DFT results

With PBEsol on HSE06 geometries, we obtain for a defect pair of a vacancy on the Si sublattice and an As substitutional on Si in 4H-SiC (4H polytype, charge -1, spin 1, on the quasi-cubic site of Si and the quasi-cubic site of Si, about C1 symmetry, nucleus: C with 3 Si at 1.83 to 1.85 Å, 3.4 Å from the atom with the most spin) an A_iso(¹³C) of 47.1 MHz, an anisotropic ¹³C HFC A_aniso (A∥ = A_iso + 2A_aniso) of 23.7 MHz and an atomic spin population (Voronoi partitioning) of 0.554 electrons.